Calculations on Co₈NiAg (P3m1) with DFT (LDA) yield a density of states within about 0.2 eV of the Fermi level of 0.854 states/eV per atom, a spin polarisation near the Fermi level of -56.89 % and a largest spin moment on one atom of 1.563 μB.

With LAK, we obtain for Pt3S2Se2Te2 (P3m1) (+3% uniaxial strain along [11-20], other dimensions held) (remark: doubtful: the k-mesh, or the interpolation on it, may be too coarse) a density of states within about 0.2 eV of the Fermi level of 0.199 states/eV per atom.